Computed values

formula	space group	case	functional	remark	result
rhombohedral Ag₂BiPO₆	R3	-1.2% uniaxial strain along [0001]	LDA	-	mean atomic volume 12.0 Å³ per atom
monoclinic yttrium iron gallium oxide YFe₃Ga₄O₁₂	C2	-	PBE+U	-	ΔH_f -2.11 eV atom⁻¹
tetragonal CaCdSn₂ intermetallic	P4/mmm	+2.4% biaxial strain in the (001) plane	PBE	-	minimum optical phonon frequency ω_min at the Γ point (imaginary modes negative) 37.30 1/cm
Sn2GeSiO8	Cmmm	-1.5% biaxial strain in the (010) plane, other dimensions held	MACE-MPA-0 (machine-learned potential)	-	E_strained − E_unstrained 9.889 meV atom⁻¹; mean in-plane stress σ_∥ (positive = tensile) -10.31 GPa
BaCu2S3	Cmcm	-	PBEsol	-	ΔH_f -0.82 eV atom⁻¹
ScPb2TaO6	Amm2	-	PBE	-	hole eff. mass (directional harmonic avg.) 0.632 m_0
rhombohedral CaZnF₂I₂	R3̄m	-	PET-MAD-S 1.6+D3(BJ) (machine-learned potential)	-	elastic stiffness coefficient c11 16.99 GPa; elastic stiffness coefficient c12 5.31 GPa; elastic stiffness coefficient c13 11.59 GPa; elastic stiffness coefficient c33 33.05 GPa; elastic stiffness coefficient c44 -15.30 GPa
monoclinic PtCo₃Ge₂Si₂	Pm	-	WC	doubtful: it includes the strain energy of another functional's geometry	ΔH_f -0.47 eV atom⁻¹
h-BN	P63/mmc	+2.4% uniaxial strain along [11-20]	non-SCC DFTB+LJ (tight binding)	-	electron effective mass 0.60 m_0
Ti2PtS3Se3	-	sheet	r²SCAN	-	CBM depth below vacuum 5.33 eV
hexagonal tungsten disulfide	P6₃/mmc	+3% biaxial strain in the (0001) plane, other dimensions held	PET-OMAD-S+D3(BJ) (machine-learned potential)	-	E_strained − E_unstrained 28.89 meV atom⁻¹; mean in-plane stress σ_∥ (positive = tensile) 8.835 GPa
orthorhombic titanium tungsten niobium oxide TiW₂NbO₈	Pmmm	-	MACE-MPA-0 (machine-learned potential)	doubtful: it relaxed to a cell whose proportions differ from the given one's by over 8%	mean atomic volume 12.1 Å³ per atom
tetragonal PbSnSeTe	P4/mmm	+3% uniaxial strain along [100]	PBE	-	c lattice constant 6.309 angstrom; mass density 6.922 g/cm3; mean distance to the closest neighbouring atom 3.155 angstrom; smallest first-neighbour distance of lead 3.155 angstrom; largest Pb–ligand distance in the first coordination shell 3.183 angstrom; mean strain normal to the load axis -0.890 %
hexagonal manganese iron germanide MnFeGe	P6₃/mmc	-	PBE	doubtful: it includes the strain energy of another functional's geometry	ΔH_f 0.00 eV atom⁻¹
orthorhombic GeSi₃O₈	Cmmm	-	HSEsol	-	calculated direct band gap 5.752 eV
orthorhombic antimony triselenide	Pnma	+3% uniaxial strain along [010], other dimensions held	LDA	-	hole eff. mass (directional harmonic avg.) 0.370 m_0